MnFe2Ni2 (P4/mmm), (110) face, 5.2 Å film
functional: GGA-PBEsol
remark: doubtful
calculated electronic band gap: 0.00 eV

Zr3SiO (Cmcm), (100) surface, 7.0 Å film
functional: HSE12s
calculated electronic band gap: 0.00 eV

Ti2MoWGe4Si4 (C222)
functional: HSE06 hybrid DFT
calculated electronic band gap: 0.00 eV

Pd8ZnIn2, (110) film, about 12 Å thick (on the ordered crystal's own axes), with Hg for the outermost In
functional: r2SCAN meta-GGA
calculated electronic band gap: 0.00 eV

CuPSe (Pnma), (001) face, 8.0 Å film
functional: HISS
calculated electronic band gap: 0.00 eV

SbPS3 (Pmn2_1)
functional: TM
calculated electronic band gap: 0.82 eV

Y3PdZn2 (P4/mmm), (110) surface, 9.9 Å film
functional: DFT-LDA
calculated electronic band gap: 0.00 eV

Ag3Hg2In3Te2Se6 (P1)
functional: HISS
calculated electronic band gap: 0.95 eV

Tl5InS4 (C2/m), two-dimensional (2D) nanosheet, 1 layer
functional: HSE06 hybrid DFT
calculated electronic band gap: 1.09 eV

Cs2TaBr6 (Fm-3m), (110) face, 7.5 Å film
functional: GGA-PBEsol
calculated electronic band gap: 0.00 eV

LaTaGe, (100) surface slab, about 8 Å thick (on the ordered crystal's own axes)
functional: TM
calculated electronic band gap: 0.00 eV

MgZrZn2, (110) film, about 12 Å thick
functional: r2SCAN meta-GGA
calculated electronic band gap: 0.00 eV